Computed values

Task: estimate the SevenNet-l3i5 (machine-learned potential) result for tetragonal CoPd2Ni [P4/mmm, #123].
Answer: formation energy per atom 0.0 eV atom⁻¹

Q: What does r2SCAN give for monoclinic BeInAlSe2S2 [C2, #5]?
A: The formation energy per atom is -1.0 eV atom⁻¹.